Computed values

Task: estimate the DFT (r2SCAN) result for tetragonal CsHgS (I4/mmm).
Answer: formation energy from the elements -0.80 eV atom⁻¹

Q: What does at 0 K, r2SCAN give for monoclinic RbWO3F (Cm)?
A: The largest component of the clamped Pockels tensor is 62.38 pm/V, the clamped n³r along the optimal direction is 489.1 pm/V and the highest ratio of constant-strain n³r to relative permittivity along the field is 18.21 pm/V.

Q: What does hybrid DFT (HSE06) give for hexagonal MoFeP2 (P63/mmc)?
A: The calculated band-gap energy is 0.00 eV.

Task: estimate the DFT (LDA) result for tetragonal InBi (P4/nmm).
Answer: net magnetic moment μ 0.00 μB/atom